Calculated properties

Crystal; System; Method; Remark; Electric quadrupole coupling constant C_Q of the O-17 nucleus [MHz]; Electric field gradient asymmetry parameter
amorphous InGaZnO4; "O atom (bonded to 2 In, 1 Ga and 1 Zn; 2.74 Å from the defect) at interstitial H (charge +1; as a hydroxyl; nearest metals Ga at 2.5 Å, In at 2.7 Å, In at 2.8 Å, Ga at 3.1 Å and In at 3.1 Å)"; r2SCAN meta-GGA; "such values missed their lab check; a learned potential made the glass"; 2.03; 0.68